Compound, Symmetry, Case, Method, Remark, Result
PuGa3, P63/mmc, "Pb substituting for Ga, 1 in 18", MS1, not the ground state, density of electronic states g(E) within roughly 0.4 eV on either side of the Fermi level 1.744 states/eV per atom; spin polarisation near the Fermi level 77.50 %; total spin moment ms of the cell 32.29 Bohr magnetons; largest atomic spin magnetic moment 5.155 Bohr magnetons
monoclinic Ca-Au-Zn compound Ca6AuZn5, "C2/m, No. 12", "indium replacing zinc (next to 8 Ca), 1 in 15", DFT-HSE06, -, density of electronic states g(E) within roughly 0.4 eV on either side of the Fermi level 0.506 states/eV per atom
rhombohedral CrSnO2 (chromium tin oxide), "R-3m, No. 166", "neutral tin vacancy, 28-atom cell", MS-PBEl, -, density of electronic states g(E) within roughly 0.4 eV on either side of the Fermi level 0.180 states/eV per atom; spin polarisation near the Fermi level 46.70 %; total spin moment ms of the cell 20.87 Bohr magnetons; largest atomic spin magnetic moment 2.892 Bohr magnetons
monoclinic tungsten diarsenide, "C2/m, No. 12", "tantalum replacing tungsten, 8.33% Ta", DFT-r2SCAN, -, density of electronic states g(E) within roughly 0.4 eV on either side of the Fermi level 0.390 states/eV per atom
cubic Rb2LiCdF6 (rubidium lithium cadmium fluoride), "Fm-3m, No. 225", -, DFT-r2SCAN, -, density of electronic states g(E) within roughly 0.4 eV on either side of the Fermi level 0.520 states/eV per atom
cubic Ba2MoCrO6 (barium molybdenum chromium oxide), "Fm-3m, No. 225", -, DFT-r2SCAN, doubtful, density of electronic states g(E) within roughly 0.4 eV on either side of the Fermi level 0.252 states/eV per atom; spin polarisation near the Fermi level -99.11 %; largest atomic spin magnetic moment 2.393 Bohr magnetons
hexagonal Ba-Co-Ga compound BaCo2Ga9, "P6/mmm, No. 191", -, DFT-HSE06, -, density of electronic states g(E) within roughly 0.4 eV on either side of the Fermi level 0.148 states/eV per atom
orthorhombic SrCaRu2O6 (strontium calcium ruthenium oxide), "Amm2, No. 38", -, r2SCAN+rVV10, -, density of electronic states g(E) within roughly 0.4 eV on either side of the Fermi level 0.627 states/eV per atom
orthorhombic Sr-Au-Zn compound Sr2AuZn3, "Fmmm, No. 69", "neutral interstitial gold, 36-atom cell", HISS, -, density of electronic states g(E) within roughly 0.4 eV on either side of the Fermi level 0.509 states/eV per atom
cubic Sc-Ga compound Sc3Ga, "Pm-3m, No. 221", "neutral interstitial carbon, 32-atom cell", DFT-r2SCAN, -, density of electronic states g(E) within roughly 0.4 eV on either side of the Fermi level 1.161 states/eV per atom
orthorhombic La-Ir-Pt-Ga compound LaIrPtGa2, "Cmme, No. 67", "gold replacing platinum, 1 in 6", DFT-HSE06, -, density of electronic states g(E) within roughly 0.4 eV on either side of the Fermi level 0.404 states/eV per atom
rock-salt cadmium oxide, -, "scandium replacing cadmium, 1 in 16", DFT-PBEsol, -, density of electronic states g(E) within roughly 0.4 eV on either side of the Fermi level 0.041 states/eV per atom